Q: What does rev-vdW-DF2 give for the (100) surface of Pd4Au4Ag (space group I4/mmm) (16.9 Å film) (remark: doubtful: it includes the strain energy of another functional's geometry)?
A: The surface energy is 1.66 J/m².

Q: What does hybrid DFT (HSE06) give for a (110)-oriented MnRhSb surface (space group F-43m) (film thickness 4.2 Å) (remark: doubtful: it includes the strain energy of another functional's geometry)?
A: The surface energy is 1.11 J/m².

Q: What does GW (G0W0 from r2SCAN) give for a (110)-oriented Sr2Ta2O7 surface (space group C2/m) (film thickness 5.6 Å)?
A: The theoretical smallest direct gap is 6.585 eV.
In experiments on bulk Sr2Ta2O7 (Cmcm), the band gap is 4.6 eV (powder).

Q: What does DFT (PBEsol) give for a (110)-oriented MnNi2Ga3 surface (space group P4/mmm) (film thickness 7.7 Å)?
A: The work function is 4.75 eV.

Q: What does optB88-vdW give for As substituting for Sn in MgLaSn (space group P63/mmc) (1 in 12)?
A: The density of states within about 0.4 eV of the Fermi level is 0.360 states/eV per atom.

Q: What does SevenNet-0 (machine-learned potential) give for a (11-20)-oriented TlSbTeO6 surface (space group P312) (film thickness 7.9 Å)?
A: The surface energy is 0.69 J/m².

Task: estimate the hybrid DFT (HSE06) result for a (100)-oriented Mg2AuGaSe4 surface (space group I-42m) (film thickness 11.9 Å).
Answer: surface energy 0.52 J/m²

Task: estimate the AM05+U result for Zn2GeO4 (space group R-3) (remark: doubtful).
Answer: hole mass (harmonic mean over directions) 4.466 m_e

Task: estimate the SOGGA11 result for an Al_Ge center in Ta2Ge (space group Pnma) (1 in every 8 substituted).
Answer: density of states within about 0.4 eV of the Fermi level 0.348 states/eV per atom

Task: estimate the DFT (r2SCAN) result for the (110) surface of NaO (space group Cmce) (8.6 Å film).
Answer: ionization energy 3.44 eV

Q: What does PBEsol+U give for VSnO4 (space group Cmmm)?
A: The largest spin moment on one atom is 1.048 μB.

Q: What does DFT (r2SCAN) give for a vanadium-for-Nb substitution in NbMnFeAl (space group F-43m) (1 in every 8 substituted) (remark: doubtful)?
A: The substitution energy is -0.11 eV.

Task: estimate the DFT (LDA) result for Os substituting for Ru in half-Heusler VRuSb (space group F-43m) (1 in 8) (remark: doubtful: it includes the strain energy of another functional's geometry).
Answer: substitution energy 0.54 eV

Task: estimate the hybrid DFT (HSE06) result for Sn3GeSi2N8 (space group R3m).
Answer: theoretical widest gap near the Fermi level 2.497 eV and theoretical gap between filled and empty levels 2.497 eV

Q: What does hybrid DFT (HSE06) give for a S_O center (site 6 of 8) in beta-BiNbO4 (1 in every 16 substituted) (remark: doubtful)?
A: The substitution energy is 3.31 eV.

Task: estimate the r2SCAN+rVV10 result for a (110)-oriented MgSc2Fe surface (space group P4/mmm) (film thickness 6.6 Å).
Answer: density of states within about 0.2 eV of the Fermi level 1.196 states/eV per atom

Q: What does PET-MAD-S 1.6+D3(BJ) (machine-learned potential) give for Cs4Ga2H8ClF (space group I4/mmm)?
A: The highest zone-centre vibration of the computed cell is 1500 cm⁻¹ and the energy of mixing from Cs2GaH4F and Cs2GaH4Cl in the P4/mmm structure is -8.641 meV/atom.

Task: estimate the HISS result for a (110)-oriented Al2NP surface (space group Pmc21) (film thickness 9.0 Å).
Answer: theoretical band gap 3.05 eV

Task: estimate the DFT (PBEsol) result for a film, in (0001) orientation, of Mn2Ga2Sn (film thickness ~15 Å, plane indexed on the ordered lattice, Pb replacing the outermost Ga atoms).
Answer: work function 4.12 eV

Q: What does PBEsol+D3 give for the (10-10) surface of Ca2Ag6Zn (space group P-3m1) (10.1 Å film) (remark: doubtful: it includes the strain energy of another functional's geometry)?
A: The surface energy is 1.25 J/m².

Q: What does PET-OMAD-S (machine-learned potential) give for a (10-10)-oriented SrPd2Al surface (space group P63/mmc) (film thickness 7.5 Å)?
A: The surface energy is 1.28 J/m².

Task: estimate the M06-2X result for Se2Te (space group C2) (remark: doubtful).
Answer: median energy of the optical transitions 4.821 eV

Q: What does BEEF-vdW give for a (100)-oriented ScPd2In7 surface (space group I4/mmm) (film thickness 4.5 Å) (remark: doubtful: it includes the strain energy of another functional's geometry)?
A: The surface energy is 0.71 J/m².

Q: What does DFT (r2SCAN) give for a neutral H interstitial in MgZr2Mo (space group P4/mmm) (32-atom cell, from the pure elements)?
A: The formation energy is -0.53 eV.